{"compound": "Sn2S3Se", "space_group": "Pm", "system": "two-dimensional crystal, 1 ML", "method": "HSE06@PBE", "remark": "doubtful", "ionization potential [eV]": 6.92}